Computed values

Task: estimate the G0W0@ωB97X-D3(BJ)//ωB97X-D3(BJ) result for gaseous Ru(CO)3(py) (name: tricarbonyl(pyridine)ruthenium) (remark: not checked against measurements).
Answer: ionization energy of occupied level 13, counted from the highest, degenerate levels grouped 15.1 eV, ionization energy of occupied level 14, counted from the highest, degenerate levels grouped 15.5 eV, ionization energy of occupied level 15, counted from the highest, degenerate levels grouped 15.8 eV, ionization energy of occupied level 16, counted from the highest, degenerate levels grouped 17.1 eV, ionization energy of occupied level 17, counted from the highest, degenerate levels grouped 17.2 eV and ionization energy of occupied level 18, counted from the highest, degenerate levels grouped 17.9 eV

Task: estimate the DFT-r2SCAN result for Pt (Fm-3m) (under uniaxial tension along [111], all other stress components relaxed) (remark: a lower, probably false magnetic state was set aside; sensitive to the electronic smearing).
Answer: true stress in tension at 1% strain 1.40 GPa and true stress in tension at 2.5% strain 3.60 GPa